First-principles data

- ZrO$_{2}$ (polar orthorhombic, No. 29) doped with Sc and V on 3.12% and 3.12% of the cation sites respectively, stress-free, one quasi-random Zr30ScVO64 cell: r2SCAN mean static permittivity (at fixed strain) 28.2, static permittivity along the long axis a (at fixed strain) 23.3, static permittivity along b (at fixed strain) 30.5, static permittivity along the polar axis c (at fixed strain) 30.6
- ionizing collision of an electron with a free InH$_{2}$(OH$_{2}$) molecule producing InH(OH$_{2}$) + H⁺ + 2e: PBE0-D3(BJ)//ωB97X-D3(BJ) (remark: not checked against measurements) thermochemical threshold energy at 0 K 15.12 eV
- Al3Sc [Pm-3m], interstitial Ar, Ar takes a site of Al and pushes that atom out, under 1 bar of Ar, if no compound forms: r2SCAN (remark: not checked against measurements; the small cell strains the interstitial, raising its energy) log10 of the solubility in Ar atoms per host atom (100 °C) -113.8, log10 of the solubility in Ar atoms per host atom (400 °C) -65.7, log10 of the solubility in Ar atoms per host atom (800 °C) -43.4
- a-TiO$_{2}$ (4.1 OH/nm²), reaction [C4H10O3P]H* + Hf(NMe2)4 → [C4H10O3P]Hf(NMe2)3* + HNMe2 (Hf(NMe2)4 = tetrakis(dimethylamido)hafnium) at a full inhibitor layer of butylphosphonic acid (bound by BuPO3H2 + OH* → PC4H10O3* + H2O; 3.4 per nm²), 1.46 nm² cell: HSE06-D3(BJ)//r²SCAN+rVV10 (remark: not checked against measurements; one patch of a glass that a learned potential made) reaction energy (from the separated reactants to the adsorbed products) -2.05 eV
- Rh(CH$_{2}$CHCH$_{2}$)(CO)$_{2}$(ads) → Rh(CH$_{2}$CHCH)(CO)$_{2}$(ads) + H(ads) on RhAl(110) with mixed Al/Rh termination: harmonic transition-state theory on RPBE//rev-vdW-DF2 log10 of the forward rate constant in s⁻¹ (200 °C) 0.4, log10 of the forward rate constant in s⁻¹ (300 °C) 2.7, log10 of the forward rate constant in s⁻¹ (400 °C) 4.2, log10 of the backward rate constant in s⁻¹ (300 °C, per site at unit coverages) 3.7, log10 of the reaction probability per collision from the gas (300 °C) -3.6
- HfO$_{2}$ in the tetragonal P42/nmc structure with Mg replacing 3.12% of the cations, charge-balanced by vacancies on 1.56% of the O sites, clamped to the polar phase's (001) plane at -3% biaxial strain, in its own lowest orientation, one quasi-random Hf31MgO63 cell: r²SCAN+rVV10 (remark: the tetragonal cell is distorted, and is tetragonal only on average) mean Born effective charge of Mg 2.24 e, mean Born effective charge of Hf 5.20 e, mean Born effective charge of O -2.59 e
- clean Co(0001) surface, Pt atom (in C7H10Pt; bonded to 3 C, and to 3 Co of the surface) of reacted Pt(MeCp)Me3 (split into C7H10Pt (on Co) and 2 × CH3 (on Co)), coverage 1.19 per nm²: r²SCAN ΔSCF on r²SCAN+rVV10 geometries (remark: its lab check passed, but had no case like this; its calibration, in a metal, may not carry over; other products may be lower; less sure for a transition metal in a compound) core-level Pt 4f7/2 binding energy (from the Fermi level, calibrated to one measured line) 71.41 eV
- HCl on GaN(0001) with F:top-Ga = 3:4, coverage 0.95 per nm², intact: rev-vdW-DF2//r²SCAN+rVV10 (remark: not checked against measurements; the slab has an unscreened polarization field; at best metastable, as a reacted form is lower in r2SCAN+rVV10) adsorption energy (negative if bound) -0.16 eV
- monoclinic Ba$_{2}$PdP$_{3}$ [P2$_{1}$/c], r2SCAN structure, axes a < b < c: HSE06 + Boltzmann transport with a constant mean free path (remark: not checked against measurements; without dispersion, so weakly bound layers or chains may lie too far apart) transverse orbital magnetoresistance Δρ/ρ (averaged over three axes, with field times mean free path at 100 T nm) 4.2 %, transverse orbital magnetoresistance Δρ/ρ (averaged over three axes, with field times mean free path at 1000 T nm) 86 %, longitudinal orbital magnetoresistance Δρ/ρ (averaged over three axes, with field times mean free path at 100 T nm) 2.7 %, longitudinal orbital magnetoresistance Δρ/ρ (averaged over three axes, with field times mean free path at 1000 T nm) 41 %
- a-InGaZnO$_{4}$ with interstitial O, at a site where it rests at charge 0 as a peroxide ion, with O bonded to Zn at 1.94 Å, In at 2.19 Å, and O bonded to In at 2.16 Å, In at 2.20 Å, In at 2.30 Å, Fermi level at the conduction band minimum, against ½O2: HISS (remark: a learned potential made the glass; not checked against measurements, and a related check on crystals missed; a single hole may be bound too weakly; one site in one model) formation energy (charge -1) -0.17 eV
- H-covered Si$_{0.5}$Ge$_{0.5}$(100)-(2×1) in which both atoms of every dimer carry one H each, reaction Si-H* + BCl3 → Si-Cl* + BHCl2, 1.22 nm² cell: HSE06-D3(BJ)//r²SCAN+rVV10 (remark: r2SCAN+rVV10 missed its lab check on barriers; one random arrangement of the alloy) activation barrier (from the adsorbed state) 0.53 eV, transition-state energy (relative to the separated reactants) 0.14 eV
- F adatom on free-standing monolayer GaSe: rev-vdW-DF2 (remark: the same atoms are lower as another defect; not checked against measurements) binding energy of the free neutral atom to the sheet (positive if bound) 2.62 eV
- CH$_{2}$CC(O)CCHCHC* on Ir(111): RPBE//rev-vdW-DF2 (remark: the same calculation in rev-vdW-DF2 missed its lab check) formation energy (against CH4(g), H2O(g) and H2(g)) 9.89 eV
- t-phase Hf$_{0.5}$Zr$_{0.5}$O$_{2}$ (space group P42/nmc) with 6.25 cation% Si, clamped to the polar phase's (001) plane at -1% biaxial strain, in its own lowest orientation, one quasi-random Hf15Zr15Si2O64 cell: r2SCAN (remark: not checked against measurements; the tetragonal cell is distorted, and is tetragonal only on average) mean optical permittivity 4.76
- Σ57 (558)[1-10] symmetric tilt grain boundary in bcc Mo: r²SCAN + Landauer transport (remark: this method missed its lab check; may not be converged) specific resistance 0.699 fΩ m², mean electron reflection probability 45.7 %, Landauer conductance per area 0.6527 ×10¹⁵ S/m²
- rhombohedral SrSn$_{3}$ [R-3m], r2SCAN structure: PBEsol + Boltzmann transport with a constant mean free path (remark: the same calculation in r2SCAN missed its lab check) ordinary weak-field Hall coefficient at 295 K (negative if electron-like) (field along a) 4.83 ×10⁻¹⁰ m³/C, ordinary weak-field Hall coefficient at 295 K (negative if electron-like) (field along c) 7.42 ×10⁻¹⁰ m³/C, ordinary weak-field Hall coefficient at 295 K (negative if electron-like) (averaged over directions) 5.69 ×10⁻¹⁰ m³/C
- gas-phase dissociative ionization e⁻ + InMe(OSiMe3) → InMe⁺ + OSiMe3 + 2 e⁻: r²SCAN-D4//ωB97X-D3(BJ) (remark: not checked against measurements) thermochemical threshold energy at 0 K 9.97 eV
- thermal ALD of WSi2 on Si-terminated tetragonal WSi2(112) from WF6, then SiH3CH3, doses: 10 Pa for 2 s then 100 Pa for 10 s, with 5 s purges: a mean-field microkinetic model on optB88-vdW//rev-vdW-DF2 (worse than guessing on published processes) (remark: this model missed its lab check; some by-products' volatility is assumed; saturation is unsure, as dense layers rebuild the surface; no growth of WSi2, with solid WC favoured; that may be false, as this functional puts deposition too far uphill) net Si growth per cycle (100 °C) 0.00 atoms/nm², net W growth per cycle (100 °C) 0.00 atoms/nm²
- polar orthorhombic (Pca21) Hf$_{0.5}$Zr$_{0.5}$O$_{2}$ with Ce on 12.5% of the cation sites, stress-free, one quasi-random Hf14Zr14Ce4O64 cell, lowest unconstrained path found for polarization reversal in 32 formula units: LDA (remark: not checked against measurements; may be too low; the saddle is unconfirmed) switching barrier 28.0 meV per formula unit
- free pair of neutral lithium and aluminum atoms, lowest electronic state found, head-on collision, by centre-of-mass energy: scalar-relativistic MP2 (remark: not checked against measurements) distance of closest approach (at 1000 eV) 0.1969 Å, distance of closest approach (at 3000 eV) 0.1028 Å
- zincblende silicon carbide, point defect La$_{Si}$, neutral, 1 unpaired electron: PBEsol (remark: from a small supercell, whose images affect the defect strongly; sensitive to a small gap between the defect's levels) on-site force constant of La (softest direction) 14.3 eV/Å², on-site force constant of La (intermediate direction) 14.3 eV/Å², on-site force constant of La (stiffest direction) 21.7 eV/Å²
- hydroxylated monoclinic HfO$_{2}$ (001) facet with 7.6 μ-OH groups per nm², N atom (in C6H16HfN2; bonded to 2 C and Hf) of the adsorbed product of the step O-H* + O-Hf(NEtMe)3* → (O)2Hf(NEtMe)2* + HNEtMe (earlier: Hf(NEtMe)4 binds at O-H and loses NEtMe as HNEtMe), coverage 0.95 per nm²: r²SCAN ΔSCF on r²SCAN+rVV10 geometries (remark: not checked against measurements; the product may have lower forms) core-level N 1s binding-energy shift (relative to N bonded to 2 C and Hf in gaseous Hf(NEtMe)4) -0.11 eV, initial-state part of the N 1s shift (relative to N bonded to 2 C and Hf in gaseous Hf(NEtMe)4) 0.62 eV, final-state (screening) part of the N 1s shift (relative to N bonded to 2 C and Hf in gaseous Hf(NEtMe)4) -0.73 eV
- Ti(CH3CH(CH2)CH3)F3 adsorbed on Al-terminated Al3Ti(110): r²SCAN+rVV10//rev-vdW-DF2 (remark: the same calculation in rev-vdW-DF2 missed its lab check) formation energy (against Ti(s), CH4(g), HF(g) and H2(g)) -4.21 eV
- the reaction Al(CH3)2F* → Al(CH3)F* + CH3* on Al/Ir-terminated IrAl(110): optB88-vdW//rev-vdW-DF2 (remark: the same calculation in rev-vdW-DF2 missed its lab check) activation barrier from the adsorbed reactant 0.28 eV, energy of the transition state relative to the gas-phase reactant -1.73 eV